Calculated properties

At the r²SCAN+rVV10 level, ZnO (10$\bar{1}$0) deposited on TaON (100) shows a work of separation per unit area of 1.03 J/m2, a minimum interfacial distance of 1.89 Å and an interface dipole potential of -0.455 eV.
At the r²SCAN+rVV10 level, P4/nmm ZrSiSe(001) on Fm-3m ThSe(100) shows a work of separation per unit area of 0.949 J/m2, a minimum interfacial distance of 3.04 Å and a contact potential difference of 2.36 eV.
At the r²SCAN+rVV10 level, Pm-3n V3Sb(100) on P63/mmc Hf(10-10) shows a work of separation per unit area of 4.17 J/m2, a minimum interfacial distance of 2.51 Å and a contact potential difference of -0.260 eV.
At the r²SCAN+rVV10 level, NbSi$_2$ (10$\bar{1}$0) deposited on CoAl (110) shows a work of separation per unit area of 4.06 J/m2, a minimum interfacial distance of 2.17 Å and a contact potential difference of -0.611 eV.
At the r²SCAN+rVV10 level, HoMg (110) deposited on RuAs$_2$ (010) (remark: this method failed a lab check: work of separation) shows a work of separation per unit area of 2.66 J/m2.
According to r²SCAN+rVV10, Nb$_5$Si$_3$ (110) deposited on FeNi$_3$ (100) has a work of separation per unit area of 4.23 J/m2, a minimum interfacial distance of 2.25 Å and a contact potential difference of -0.461 eV.
According to r²SCAN+rVV10, hexagonal MoTe$_2$ (0001) deposited on AlPO$_4$ (0001) has a work of separation per unit area of 0.362 J/m2, a minimum interfacial distance of 2.80 Å and an interface dipole potential of -0.919 eV.
According to r²SCAN+rVV10, Cmcm HfSi2(010) on Fm-3m Ag(100) has a work of separation per unit area of 2.30 J/m2, a minimum interfacial distance of 2.50 Å and a contact potential difference of -0.0682 eV.
According to r²SCAN+rVV10, t-HfO$_2$ (001) deposited on HfGeO$_4$ (001) has a work of separation per unit area of 2.99 J/m2, a minimum interfacial distance of 2.15 Å and an interface dipole potential of 0.476 eV.
According to r²SCAN+rVV10, Ti$_5$Si$_3$ (10$\bar{1}$0) deposited on CuSe$_2$ (010) has a work of separation per unit area of 3.66 J/m2, a minimum interfacial distance of 2.36 Å and a contact potential difference of -1.44 eV.
At the r²SCAN+rVV10 level, DyCl$_3$ (001) deposited on hexagonal MoTe$_2$ (0001) shows a work of separation per unit area of 0.180 J/m2, a minimum interfacial distance of 3.57 Å and an interface dipole potential of -0.0975 eV.
According to r²SCAN+rVV10, P63/mmc Ti3Al(0001) on Pm-3m NiAl(110) has a work of separation per unit area of 3.82 J/m2, a minimum interfacial distance of 2.48 Å and a contact potential difference of -0.580 eV.
At the r²SCAN+rVV10 level, TaSe$_3$ (001) deposited on Sc$_4$C$_3$ (110) (remark: this method failed a lab check: work of separation) shows a work of separation per unit area of 2.09 J/m2.
According to r²SCAN+rVV10, ZrRu (110) deposited on α-W (110) has a work of separation per unit area of 5.71 J/m2, a minimum interfacial distance of 2.75 Å and a contact potential difference of -0.574 eV.
According to r²SCAN+rVV10, MgF$_2$ (101) deposited on rhombohedral InSe (0001) has a work of separation per unit area of 0.228 J/m2, a minimum interfacial distance of 2.99 Å and an interface dipole potential of 0.320 eV.
According to r²SCAN+rVV10, MgTi$_2$O$_5$ (001) deposited on rhombohedral Al$_2$O$_3$ (01$\bar{1}$2), lattice match 2 has a work of separation per unit area of 1.79 J/m2, a minimum interfacial distance of 1.88 Å and an interface dipole potential of -1.72 eV.